First-principles data

AlHg3 (I4/mmm) by DFT-PBE => formation enthalpy 0.16 eV per atom
Se5Ta2 (Pmm2) by DFT-PBE (remark: doubtful: it includes the strain energy of another functional's geometry) => formation enthalpy -0.36 eV per atom